Simulation summary

We ran LAK on KCrS2 (R3m) and found that its highest spin moment of any atom is 3.077 μB. When KCrS2 (R-3m) is measured, the ordered moment is 3.04 μB (for Cr, powder neutron diffraction).